Computed values

At the DFT-PBEsol level, CoPdSi in P4/nmm, #129 shows a C33 of 339.8 GPa, a C44 of 72.43 GPa, a VRH Poisson's ratio of 0.346, a polycrystalline longitudinal elastic wave velocity vl of 5.999 km s⁻¹, a polycrystalline transverse sound velocity of 2.909 km s⁻¹ and a Debye temperature from elastic constants of 420.9 K.
According to DFT-PBEsol, Sr3V2O8 in R-3m has a C33 of 215.5 GPa, a C44 of 32.12 GPa, a VRH Poisson's ratio of 0.320, a polycrystalline longitudinal elastic wave velocity vl of 5.529 km s⁻¹, a polycrystalline transverse sound velocity of 2.842 km s⁻¹ and a Debye temperature from elastic constants of 394.4 K.
At the DFT-PBEsol level, GaInLu4N2 in P-6m2, #187 shows a C33 of 198.5 GPa, a C44 of 65.55 GPa, a VRH Poisson's ratio of 0.238, a polycrystalline longitudinal elastic wave velocity vl of 4.307 km s⁻¹, a polycrystalline transverse sound velocity of 2.527 km s⁻¹ and a Debye temperature from elastic constants of 317.1 K.
According to DFT-PBEsol, PSiV in P4/nmm, #129 has a C33 of 433.4 GPa, a C44 of 95.41 GPa, a VRH Poisson's ratio of 0.208, a polycrystalline longitudinal elastic wave velocity vl of 8.657 km s⁻¹, a polycrystalline transverse sound velocity of 5.257 km s⁻¹ and a Debye temperature from elastic constants of 736.0 K.
According to DFT-PBEsol, AlBSb2 in R3m, #160 has a C33 of 162.8 GPa, a C44 of 31.45 GPa, a VRH Poisson's ratio of 0.262, a hardness (Vickers, empirical estimate) of 5.814 GPa, a polycrystalline longitudinal elastic wave velocity vl of 4.885 km s⁻¹ and a polycrystalline transverse sound velocity of 2.776 km s⁻¹.
According to DFT-PBEsol, CuAu-ordered InGaP2 in P-4m2 has a C33 of 113.2 GPa, a C44 of 52.45 GPa, a VRH Poisson's ratio of 0.270, a hardness (Vickers, empirical estimate) of 6.114 GPa, a polycrystalline longitudinal elastic wave velocity vl of 5.333 km s⁻¹ and a polycrystalline transverse sound velocity of 2.992 km s⁻¹.
According to DFT-PBEsol, Ag2Cs3I in P4/mmm, #123 has a C33 of 14.81 GPa, a C44 of 7.48 GPa, a VRH Poisson's ratio of 0.237, a polycrystalline longitudinal elastic wave velocity vl of 1.987 km s⁻¹, a polycrystalline transverse sound velocity of 1.167 km s⁻¹ and a Debye temperature from elastic constants of 110.2 K.
At the DFT-PBEsol level, CrMoN4Ru2 in P-6m2, #187 shows a C33 of 677.1 GPa, a C44 of 37.16 GPa and a VRH Poisson's ratio of 0.375.
At the DFT-HSE06 level, Cu2Rh3 in R-3m, #166 shows a C33 of 349.9 GPa, a C44 of 82.82 GPa, a VRH Poisson's ratio of 0.287, a polycrystalline longitudinal elastic wave velocity vl of 5.605 km s⁻¹, a polycrystalline transverse sound velocity of 3.064 km s⁻¹ and a Debye temperature from elastic constants of 432.5 K.
At the r2SCAN+rVV10 level, GeSe2 in P41212 shows a C33 of 27.96 GPa, a C44 of 26.35 GPa, a VRH Poisson's ratio of 0.243, a polycrystalline longitudinal elastic wave velocity vl of 3.095 km s⁻¹, a polycrystalline transverse sound velocity of 1.802 km s⁻¹ and a Debye temperature from elastic constants of 199.2 K.
According to DFT-r2SCAN, Cl4Cs2I2Sn in I4/mmm, #139 has a C33 of 13.03 GPa, a C44 of 7.51 GPa, a VRH Poisson's ratio of 0.278, a polycrystalline longitudinal elastic wave velocity vl of 2.214 km s⁻¹, a polycrystalline transverse sound velocity of 1.228 km s⁻¹ and a Debye temperature from elastic constants of 122.6 K.
At the DFT-PBEsol level, AlGaInO6Sc in R3, #146 shows a C33 of 176.2 GPa, a C44 of 71.25 GPa, a VRH Poisson's ratio of 0.261, a polycrystalline longitudinal elastic wave velocity vl of 6.673 km s⁻¹, a polycrystalline transverse sound velocity of 3.793 km s⁻¹ and a Debye temperature from elastic constants of 576.4 K.